Calculated properties

C4H11Br2N [Pnma]
functional: r2SCAN+rVV10
effective mass of holes in the b direction: 7.0 m_0
hole effective mass along the a axis: 12 m_0
hole effective mass along c: 14 m_0

triclinic VHBrCl₆ [P1]
functional: r2SCAN+rVV10
hole effective mass along c: 1.1 m_0
hole effective mass at 15° from the a axis: 35 m_0